Within r2SCAN-L, Ti<sub>2</sub>RhPtCuAgAl<sub>2</sub> in No. 82 (remark: doubtful: it includes the strain energy of another functional's geometry) is found to have a formation energy from the elements of -0.6 eV per atom.

Within r2SCAN+SOC, a neutral Ti vacancy (site 1 of 4) in Ti4WAl2C3 in R3m (40-atom cell) is found to have a D(E) averaged from about 0.4 eV below to about 0.4 eV above E<sub>F</sub> of 0.334 states/eV per atom.

Fe-site Al in thiospinel Lu<sub>2</sub>FeS<sub>4</sub> (site fraction 1/4) was studied in PBEsol, where its D(E) averaged from about 0.4 eV below to about 0.4 eV above E<sub>F</sub> equals 0.403 states/eV per atom, its spin polarisation of the electronic states near the Fermi level equals -92.52 %, its net μ<sub>spin</sub> per cell equals 11.17 Bohr magnetons and its max. atomic spin moment m<sub>s</sub> equals 3.115 Bohr magnetons.

Within PBEsol, ordered Sn<sub>0.5</sub>Si<sub>0.5</sub> in No. 8 is found to have a formation energy from the elements of 0.1 eV per atom.

The (1 0 0) face of CaRh<sub>2</sub>GaSi in No. 107 (6.2 Å thick) was studied in r²SCAN, where its D(E) averaged from about 0.2 eV below to about 0.2 eV above E<sub>F</sub> equals 0.640 states/eV per atom.

Within HISS, Ti-site vanadium in ordered Hf<sub>0.5</sub>Zr<sub>0.25</sub>Ti<sub>0.25</sub>O<sub>2</sub> in No. 111 (site fraction 1/4) is found to have a theoretical max. energy gap near E<sub>F</sub> of 4.060 eV, a theoretical electronic gap between occupied and empty levels of 4.060 eV, a net μ<sub>spin</sub> per cell of 1 Bohr magnetons and a max. atomic spin moment m<sub>s</sub> of 0.835 Bohr magnetons.

Nb<sub>5</sub>Te<sub>4</sub> in No. 87 was studied in r²SCAN, where its D(E) averaged from about 0.2 eV below to about 0.2 eV above E<sub>F</sub> equals 0.576 states/eV per atom.

The (1 1 1) face of RhIn<sub>2</sub> in No. 225 (10.9 Å thick) was studied in PBEsol+DMFT, where its largest persistent d-electron local moment in the paramagnet equals 0.035 Bohr magnetons, its largest instantaneous d-shell magnetic moment equals 1.110 Bohr magnetons and its quasiparticle mass renormalisation equals 1.053.

Within MACE-MPA-0 (machine-learned potential), ScHfZnIn in No. 99 is found to have a V/N of 20 A^3/atom.

Within N12, ordered ZnS<sub>0.4</sub>Se<sub>0.2</sub>Te<sub>0.4</sub> in No. 160 (remark: doubtful: it includes the strain energy of another functional's geometry) is found to have a formation energy from the elements of -0.5 eV per atom.

Hf<sub>2</sub>O in No. 136 was studied in HSE06, where its theoretical band gap equals 0.0 eV.

Within PBEsol, Ni-site Co (next to 2 In, 8 Ni and 2 Sn) in Ni<sub>6</sub>InSn in No. 123 (site fraction 1/24) is found to have an energy of substitution of 0.5 eV.

Nb5Au in Cmmm was studied in PBEsol, where its D(E) averaged from about 0.4 eV below to about 0.4 eV above E<sub>F</sub> equals 0.917 states/eV per atom.

Within AM05, the (11-20) face of TiNbC in No. 160 (6.2 Å thick) is found to have a theoretical band gap of 0.0 eV.

A sheet of PtSSe in No. 164 (2 layers thick) was studied in rVV10 (remark: doubtful), where its EA equals 5.5 eV.

Within MS-PBEl, Ag substituting for Rh in Ir5Rh in Amm2 (1 in 6) (remark: doubtful: it includes the strain energy of another functional's geometry) is found to have an energy of substitution of 1.5 eV.

The (0 0 1) face of Ti<sub>3</sub>Cu<sub>2</sub>O in No. 213 (10.0 Å thick) was studied in HSE06, where its work function equals 3.8 eV.

Within HSE06, Nb-site Sc in NbCo<sub>2</sub> in No. 227 (site fraction 1/8) (remark: doubtful) is found to have a net μ<sub>spin</sub> per cell of 32.24 Bohr magnetons and a max. atomic spin moment m<sub>s</sub> of 2.212 Bohr magnetons.

Within HISS, La7Pt2Te2 in Imm2 is found to have a D(E) averaged from about 0.4 eV below to about 0.4 eV above E<sub>F</sub> of 0.769 states/eV per atom.

Within r²SCAN, Te substituting for Sb in Cs2AuSb in Cmcm (1 in 8) is found to have a theoretical max. energy gap near E<sub>F</sub> of 0.930 eV and a theoretical electronic gap between occupied and empty levels of 0.000 eV.

Ni-site Zn in MnNiN<sub>2</sub> in No. 122 (site fraction 1/8) was studied in PBEsol, where its D(E) averaged from about 0.4 eV below to about 0.4 eV above E<sub>F</sub> equals 0.677 states/eV per atom.

The (1 0 0) face of CaFePN in No. 129 (3.6 Å thick) was studied in PBEsol, where its mean NN distance equals 1.924 angstrom, its film thickness (nucleus to nucleus) equals 1.973 angstrom and its smallest interatomic separation equals 1.626 angstrom.

Within HSE06, the Br2 Cl4 K2 Ru1(1 0 1) surface in I4/mmm, No. 139 (11.4 Å film) is found to have a magnetic moment of 0.2 μ_B/atom.

Within r²SCAN, a neutral Sb-on-Cd antisite in BaCaCdSb<sub>2</sub> in No. 36 (30-atom host supercell) is found to have a net μ<sub>spin</sub> per cell of 1 Bohr magnetons and a max. atomic spin moment m<sub>s</sub> of 0.203 Bohr magnetons.

Within r²SCAN, Mn substituting for Ti (next to 4 Ir, 4 Rh and 4 Ti) in Ti3IrRh2 in P4/mmm (1 in 12) is found to have an a of 2.941 angstrom, a lattice parameter c of 10.21 angstrom, a mean dopant-site bond length (CN = 12) of 2.765 angstrom and a lattice volume change on a per-atom basis of -0.309 %.

Ca<sub>6</sub>Cu<sub>6</sub>As<sub>3</sub>PSb<sub>2</sub> in No. 174 was studied in PET-OMAD-S (machine-learned potential), where its incompressibility equals 70 GPa.

Sb substituting for As (site 2 of 3) in Ca2TiNi3As4 in C222 (1 in 12) was studied in SevenNet-l3i5 (machine-learned potential), where its energy of substitution equals 0.6 eV.

Within PBEsol, neutral interstitial O in rutile-type zirconia (in the zirconium-rich limit, using a cell of 24 atoms) is found to have an energy of formation of 6.2 eV.

The (11-20) face of CsTlTe in No. 156 (7.5 Å thick) was studied in HISS+SOC, where its theoretical smallest direct gap equals 1.616 eV.

Within EAM (force field), PdAuAgCu in No. 99 (remark: doubtful: it relaxed to a cell whose proportions differ from the given one's by over 8%) is found to have an elastic stiffness c44 of 58.62 GPa, a ν<sub>H</sub> of 0.374, a longitudinal wave speed c<sub>L</sub> in a polycrystal of 3.840 km/s, an isotropic aggregate V<sub>S</sub> of 1.720 km/s and a Debye temperature (elastic) of 233.5 K.

Within GW (G0W0 from r2SCAN), silver metaborate in No. 122 is found to have a theoretical smallest direct gap of 3.410 eV.

The (11-20) face of Ga<sub>2</sub>AlBAs<sub>4</sub> in No. 160 (5.8 Å thick) was studied in HSE06, where its theoretical band gap equals 0.7 eV.